Calculated properties

With PBEsol, we obtain for a (100) film of BaCuGe3 (thickness t ≈ 9 Å (ordered-cell indices), Pt substitution at the outermost Cu sites) (remark: doubtful) a density of states N(E) averaged over approximately EF ± 0.2 eV of 0.367 states/eV per atom. With PBEsol, we obtain for Cs4CaF5 [I4/m, tetragonal] a density of states N(E) averaged over approximately EF ± 0.4 eV of 0.154 states/eV per atom. With optB88-vdW, we obtain for a (10-10) film of ScRuIn (thickness t ≈ 11 Å (ordered-cell indices), Ge substitution at the outermost In sites) a density of states N(E) averaged over approximately EF ± 0.2 eV of 0.719 states/eV per atom. With r²SCAN, we obtain for CaZnTeO5(010) surface [C2/c, monoclinic] (9.2-Å-thick slab) an E_vac − E_CBM of 4.12 eV. With MACE-MPA-0 (machine-learned potential), we obtain for Bi substituting for Te in Ga4SnSb2Te [I-42m] (1 in 4) a substitutional energy of 0.77 eV. With SevenNet-0 (machine-learned potential), we obtain for a neutral vacancy on the Mg sublattice in Ba2MgSeO6 [Fm-3m, cubic] (vs. pure elements, 40 atoms/cell) a formation energy E_f of 5.92 eV. Calculations on ScZrPSe(11-20) surface [R3m, rhombohedral] (9.2-Å-thick slab) with PET-OMat-S (machine-learned potential) yield a surface energy σ of 1.24 J m⁻². Calculations on W2PtPd3(110) surface [Pmm2, orthorhombic] (4.5-Å-thick slab) with HSE06 yield a work function of 5.00 eV. With vdW-DF2, we obtain for VMo2O8 [P-3m1] a net spin moment of 0.09 μ_B/atom. Calculations on ZnN6 [C2] with SOGGA yield an average volume per atom of 14.0 A^3/atom. With MACE-MPA-0 (machine-learned potential), we obtain for Y3Pd2Sn3 [P-62m, hexagonal] an average volume per atom of 24.1 A^3/atom. Calculations on Rh2Pt3 [I4/mmm, tetragonal] with BEEF-vdW yield a computed electronic band gap of 0.00 eV. Calculations on MoSi3C4(010) surface [Cm, monoclinic] (6.1-Å-thick slab) with r²SCAN yield a surface energy σ of 2.18 J m⁻². Calculations on Cr3W3Pt2 [R32, rhombohedral] with PBEsol yield a density of states N(E) averaged over approximately EF ± 0.4 eV of 1.040 states/eV per atom, a degree of spin polarisation around EF of -9.95 %, a maximum local spin moment of 0.751 μ_B and an enthalpy of mixing ΔH_mix from the Pm-3n end members Cr3Pt and W3Pt of -6.120 meV atom⁻¹. Calculations on a substitutional Ge impurity at the Sb site in LaRhNiSnSb [Cmme, orthorhombic] (substitution level 1/6) with r²SCAN yield a cell parameter a of 6.231 Å, a lattice parameter b of 6.236 Å, a lattice parameter c of 10.51 Å, an average bond length at the dopant site (5 nearest neighbors) of 2.500 Å and a ΔV_atom/V_atom of -1.214 %. Calculations on ordered Ta0.5Nb0.5Co2 [P-6m2, hexagonal] with r2SCAN+rVV10 yield a density of states N(E) averaged over approximately EF ± 0.4 eV of 1.197 states/eV per atom, a degree of spin polarisation around EF of -15.68 % and a maximum local spin moment of 1.734 μ_B.